W3MoRu12 (space group Pmm2), neutral tungsten antisite on the ruthenium site (site 2 of 8), 32 atoms per supercell | PBEsol | density of states within about 0.4 eV of the Fermi energy: 0.941 states/eV per atom
Au4Ag3In2 (space group C2/m), (001) slab, film 8.4 angstroms in thickness | TM | density of states within about 0.2 eV of the Fermi energy: 0.382 states/eV per atom
ZrGeO4 (space group I41/a) | MACE-MPA-0 (machine-learned potential) | C44: 69.86 GPa | Poisson's ratio (Hill): 0.316 | polycrystalline longitudinal sound velocity: 7.436 km/s | shear sound speed (polycrystalline): 3.856 km/s | elastic Debye temperature θD: 580.1 K
Pd5Bi2 (space group P-1), neutral palladium vacancy (site 2 of 4), supercell of 28 atoms, under bismuth-rich conditions | PBEsol | defect formation energy: 0.08 eV
Cs3TlGa2O6 (space group C2/m) | HSE06 | atomic volume: 15.7 Å³/atom
Ga2Al2AsSb3 (space group Cm), (010) surface, 10.7 Å film | PBEsol | E_vac − E_VBM: 4.77 eV
Sc3RhGa3Si2 (space group P-62m), (10-10) slab, film 17.0 angstroms in thickness | r2SCAN | calculated electronic band gap: 0.00 eV
D019 MoCo3 | r2SCAN+rVV10 | density of states within about 0.4 eV of the Fermi energy: 0.708 states/eV per atom | spin polarisation near the Fermi level: 1.17 % | maximum local spin moment: 0.823 μB
Ni2SiO4 (space group Fd-3m), P substituting for Si, 1 in 8 | PBEsol | net spin magnetisation per cell: 31 μB | maximum local spin moment: 1.563 μB
YPt2GaGe (space group P4/nmm) | HISS | density of states within about 0.2 eV of the Fermi energy: 0.412 states/eV per atom
Pu4O4ICl3 (space group I4mm) | SevenNet-0 (machine-learned potential) | atomic volume: 20.5 Å³/atom
Ta5WRu4 (space group P4/mmm), (110) slab, film 9.0 angstroms in thickness | r2SCAN+D3(BJ) | surface energy σ: 2.84 J/m2